{"formula": "Ta", "sg": "P4_2/mnm, no. 136", "case": "Li interstitial migration", "xc": "optB86b-vdW on r2SCAN geometries", "remark": "the same calculation in r2SCAN missed its lab check", "energy of the highest transition state relative to the substitutional impurity [eV]": 2.26}
{"formula": "W", "sg": "Pm-3n", "case": "Li migration by the interstitial mechanism", "xc": "optB86b-vdW on r2SCAN geometries", "remark": "the same calculation in r2SCAN missed its lab check", "energy of the highest transition state relative to the substitutional impurity [eV]": 3.50}